DFT results

formula; space group; theory; remark; result
HfMg; Pmmn; r2SCAN meta-GGA; -; "interband imaginary permittivity ε″ at 3 eV 16; interband imaginary permittivity ε″ at 5 eV 4.3"
CaErO4B; Pnma; HSE06 hybrid DFT; 4f levels left out; computed energy band gap 6.09 eV
B2 strontium sulfide; -; r2SCAN meta-GGA; -; "elastic stiffness constant C11 161 GPa; elastic stiffness constant C12 4.1 GPa; elastic stiffness constant C44 7.7 GPa"
BSeS; P-1; r²SCAN+rVV10; -; computed smallest direct gap 2.17 eV
AlZnAg2; Pmm2; r2SCAN meta-GGA; -; "Ag 4d electron count per atom (filled states) 9.8; Ag 4d-band center vs. E_F (occupied states) -5.46 eV; Zn 3d electron count per atom (filled states) 10; Zn 3d-band center vs. E_F (occupied states) -7.75 eV; Al 3p electron count per atom (filled states) 2.7; Al 3p-band center vs. E_F (occupied states) -3.89 eV"
RuCo3La4Si4; P-4m2; r2SCAN meta-GGA; -; average volume per atom 20.5 Å³/atom
Ce2LaRb3S6; C2/m; r²SCAN+rVV10 shifted to the HSE06 gap; -; "E_onset (direct absorption, α = 1/μm) 3.05 eV; computed absorption onset energy minus bandgap 0.06 eV; E_onset (direct absorption, α = 10/μm) 5.39 eV; direct absorption coefficient at 589 nm 0.00 per μm; theoretical maximum power conversion efficiency of a 0.5 μm thick solar cell from direct absorption 3.3 %"
C9H16O3; P2_1; r²SCAN+rVV10; -; "C 2p electron count per atom (filled states) 2.9; occupied C 2p band center relative to the valence band maximum -4.16 eV; H 1s electron count per atom (filled states) 0.7; occupied H 1s band center relative to the valence band maximum -4.60 eV; O 2p electron count per atom (filled states) 4.6; occupied O 2p band center relative to the valence band maximum -3.37 eV"
C13H9CoNO5; C2/c; r²SCAN+rVV10; -; elastic stiffness constant C46 2.0 GPa
Sn2GaBa8; C2/m; r2SCAN meta-GGA; -; bulk modulus 16 GPa
Pb5S2Br6; C2/m; r²SCAN+rVV10; -; "hole effective mass along the a axis 0.88 mₑ; hole effective mass along the b axis 1.9 mₑ; hole effective mass m_h* normal to the (001) plane 36 mₑ"
TaRu5Ga4; P4/mmm; r2SCAN meta-GGA; -; average volume per atom 14.0 Å³/atom
TaZr2HfN4; P2/m; r2SCAN meta-GGA; -; "average Bader volume per Hf atom 10.7 Å3; average Bader volume per Zr atom 11.5 Å3; average Bader volume per Ta atom 11.5 Å3; average Bader volume per N atom 11.8 Å3"
MnSr2F6; P4_2/mnm; r²SCAN+U; -; "energy above the convex hull 104 meV atom⁻¹; ρ_calc 3.71 g/cm3"
Zn6ScY; P4/mmm; r2SCAN meta-GGA; -; "L* 78; CIELAB a* (+ red, − green) -1; b* -2; chroma (C*_ab) 3"
CoNiBi2O6; P2_1/c; r²SCAN+U; -; net magnetic moment μ 0.13 μB/atom